- Mo15Co (Pm-3m), Pb substituting for Mo (site 4 of 4), 1 in 30: r²SCAN mean density of states in a window of roughly ±0.4 eV centred on E_F 0.620 states/eV per atom, spin polarization ratio near the Fermi energy 4.26 %, total magnetic moment per cell 4.313 μ_B, largest single-site spin moment (m_max) 1.926 μ_B